Formula	Space group	System	Functional	Remark	Result
SrPd5	P6/mmm	r2SCAN structure	LAK + Boltzmann transport with a constant mean free path	not checked against measurements	transverse orbital magnetoresistance Δρ/ρ (averaged over three axes, with field times mean free path at 100 T nm) 2.2 %; transverse orbital magnetoresistance Δρ/ρ (averaged over three axes, with field times mean free path at 1000 T nm) 44 %; longitudinal orbital magnetoresistance Δρ/ρ (averaged over three axes, with field times mean free path at 100 T nm) 1.1 %; longitudinal orbital magnetoresistance Δρ/ρ (averaged over three axes, with field times mean free path at 1000 T nm) 18 %
model 3 of a 4H-SiC slab with SiO2-covered polar surfaces	-	C atom (bonded to 1 F at 1.43 Å and 3 Si at 1.88 to 1.90 Å; bonded to the added F; 0.8 Å into the 4H-SiC from the interface at the C face (000-1) of 4H-SiC) at a C dangling bond (backed by three Si) with added F (charge -2; 0.1 Å into the 4H-SiC from the interface at the C face (000-1) of 4H-SiC) in a stack	HSE06 ΔSCF	atoms' shifts narrowly missed their lab check; one small model of the interface	core-level C 1s binding-energy shift (relative to the same atom without the defect) 0.71 eV